r2SCAN predicts that monoclinic ordered CaBiO2I0.25Br0.75 [Cm] (biaxial ε∥ = -1.5%, (010) plane) has a volume of 20 Å³ per atom.
r2SCAN predicts that tetragonal Sc5GaAs6 [P4/mmm] has a formation energy of -1.3 eV per atom.